(010)-oriented NbCuK₂Se₄ surface in Fddd, 6.7 Å film | DFT-PBEsol | electron affinity (EA) 2.91 eV
Zr2Sn3S5Se5 in Cm, sheet, 1 layer | HISS | electron affinity (EA) 5.78 eV
(100)-oriented ramsdellite TiO₂ surface in Pnma, 18.8 Å film | DFT-PBEsol | electron affinity (EA) 5.32 eV; vs experimental value: TiO2 (phase not stated): electron affinity 4.2 eV (approximate, solar cell photoanode)
AsO₂ in Pnma, two-dimensional (2D) nanosheet, 1 layer | r²SCAN+D3(BJ) | electron affinity (EA) 4.76 eV